## V_O near the interfaces of SiO2 on polar-terminated Al0.25Ga0.75N, 1.1 Å into the amorphous SiO2 from interface 2, the N face, (000-1), of Al0.25Ga0.75N against SiO2, total charge 0, reaction: Si-Si + a free H atom → Si• + H-Si, or a bridge of H
HISS results
remark: one path at one site in one model; not checked against measurements
reactant-state energy relative to the neutral site and a H atom in vacuum: 0.01 eV
energy of the transition state relative to the neutral site alone and a free H atom: 0.92 eV
E_fin relative to the isolated neutral site and a free H atom: -1.10 eV